First-principles data

According to r2SCAN, AlFeHf₄ (#124) has a unscreened plasma energy of free electrons of 2.55 eV, a least unscreened plasma energy over polarisations of 2.17 eV, a lowest plasmon of 15.97 eV, a plasmonic quality −ε1/ε2 at 633 nm of 0.04, a sunlight absorbed by an opaque piece of 44 % and a daylight through a 10 nm film of 29 %.
At the r2SCAN level, Y3Ag2 (P4/mmm) shows a formation energy of -0.24 eV per atom.
At the HSE06 level, HgTl₂SiF₆ (#12) shows a calculated band gap of 3.33 eV.
At the r2SCAN+rVV10 level, Sn2Se3 (Cc) shows an elastic constant (C44) of 4.5 GPa, an elastic constant (C55) of 19.5 GPa, an elastic constant (C66) of 8.3 GPa, an elastic constant (C15) of -5.4 GPa, an elastic constant (C25) of 2.4 GPa and an elastic constant (C35) of 2.5 GPa.